Calculated properties

At the GFN1-xTB (tight binding) level, ordered Si$_{0.625}$Ge$_{0.375}$ (P$\bar{4}$3m, cubic) shows a volume of 22.8 A^3/atom.